Calculated properties

Within HSE, a 2D slab of AgCrP2Se6 (+2.4% in-plane uniaxial strain perpendicular to the shortest lattice vector) is found to have a calculated band gap of 1.79 eV.
half-Heusler ZrNiGe was studied in MACE-MPA-0 (machine-learned potential), where its shear modulus (Hill average) equals 72.25 GPa, its Young's modulus (Hill average) equals 187.4 GPa, its elastic constant C11 equals 238.9 GPa, its elastic constant C12 equals 110.9 GPa and its elastic constant C44 equals 78.35 GPa.
Within GGA-PBE, TaVN2 in P3m1 (under 4.5 GPa pressure) is found to have a density of states within about 0.2 eV of the Fermi level of 0.414 states/eV per atom and a mean Fermi velocity of 2.566 10⁵ m/s.
Within r²SCAN, WNiAl3 in I4mm (at 10 GPa) is found to have a calculated band gap of 0.00 eV.